Computed values

| Compound | Symmetry | Case | Theory | Summed spin population Σρ(C) [electrons] | Summed spin population Σρ(O) [electrons] | Summed spin population Σρ(Si) [electrons] | Summed spin population Σρ(Ti) [electrons] |
|---|---|---|---|---|---|---|---|
| 4H-SiC | P63mc | complex formed by an oxygen-for-carbon substitution and a titanium-for-silicon substitution, 4H, charge state -1, S = 1/2, hexagonal C and quasi-cubic Si sites, approximately Cs symmetry | DD-PBE0 on HSE06 geometries | 0.10 | 0.00 | 0.11 | 0.79 |